First-principles data

crystal, system, method, remark, "energy of molecular adsorption, with negative values meaning bound [eV]"
"dehydrated surface of amorphous SiO2 bearing strained, exposed Si centers and 1.4 free OH groups per square nanometer", "H2 adsorbed on a full inhibitor layer of aniline (bound by aniline → C6H6N* + H*; 1.4 per nm²), 1.45 nm² of surface per supercell", r2SCAN+rVV10, this method missed its lab check on layers' densities and losses; one patch of a glass that a learned potential made; the slab has a lower form, -0.07